- GeBi4Se7 (space group P-3m1, No. 164), Pb_Bi defect (site 2 of 2), sublattice concentration 1/12: N12 (remark: doubtful: it includes the strain energy of another functional's geometry) ΔE_sub 0.56 eV
- GaS (space group R-3m, No. 166), Mo_S defect, sublattice concentration 1/14: PET-OMat-S (machine-learned potential) (remark: doubtful: it includes the strain energy of another functional's geometry) ΔE_sub 5.09 eV
- ZnCuAs (space group F-43m, No. 216), Ga_Zn defect, sublattice concentration 1/8: MS-B86bl (remark: doubtful: it includes the strain energy of another functional's geometry) ΔE_sub 0.05 eV
- AgCu2TiS4 (space group I-42m), Sb substituting for S, 1 in 16: optPBE-vdW (remark: doubtful: it includes the strain energy of another functional's geometry) ΔE_sub 1.54 eV
- A15 AlNb3, Cu_Nb defect, sublattice concentration 1/24: PBEsol ΔE_sub 0.28 eV
- Zn8PtCa3 (space group R-3m, No. 166), Cu_Zn defect (6-fold site), sublattice concentration 1/32: PBEsol ΔE_sub 0.10 eV
- WGe2 (space group I4/mmm, No. 139), Au_W defect, sublattice concentration 1/9: r2SCAN ΔE_sub 2.42 eV
- 3R beta-CuCNS (space group R3m), Sb substituting for S, 1 in 8: LDA (remark: doubtful: it includes the strain energy of another functional's geometry) ΔE_sub 2.23 eV